rhombohedral MgNi4O8 [R-3m], Mg–Ni exchange defect, charge: 0
functional: r2SCAN+U
formation energy of a close antisite pair: -0.04 eV

A15 GeNb3 [Pm-3n], Ge–Nb exchange defect, charge: 0
functional: r²SCAN
formation energy of a close antisite pair: 0.58 eV

tetragonal La2O2Te [I4/mmm], La–Te exchange defect, charge: 0
functional: r²SCAN
formation energy of a close antisite pair: 12.94 eV

AlB2-type B2V [P6/mmm], B–V exchange defect, charge: 0
functional: r²SCAN
formation energy of a close antisite pair: 7.66 eV